Computed values

Crystal, Space group, System, Functional, Volume [A^3/atom]
Ta2NbRe4, C2/m, -, PBEsol, 15.7
ordered BaZr0.75Ti0.25O3, P4/mmm, at 6 GPa, r2SCAN, 13.9
Nb2Mo2Cr6CoNi, P2/m, -, HSEsol, 12.5
Co2PdFe4, I4mm, +0.8% isotropic strain within the (110) plane, PBEsol, 11.7
Co5Pd2, C2/m, -, PBEsol, 11.8
Ba2GaAgO4, P4/mmm, -, r2SCAN, 16.5
ordered Na0.5Li0.5BaNb2O6, I4/mmm, at 6 GPa, PBEsol, 12.4
Pb2SnTiO6, Fm-3m, -, PBEsol, 12.8
ZnGa2O4, Cmcm, -, SevenNet-0 (machine-learned potential), 9.9
HfPdRuGa, F-43m, -, HSE06, 15.6
Cs3Cl2Br, P-6m2, -0.8% strain applied along the [0001] axis, PET-OMat-S (machine-learned potential), 46.0
RhCu5, P-3m1, -, PBEsol, 12.0